Simulation summary

crystal & case & functional & net spin moment of the cell [μB] \\
\hline
beta-silicon nitride & neutral N$_{i}$ defect, 28-atom cell & DFT-PBEsol & 1 \\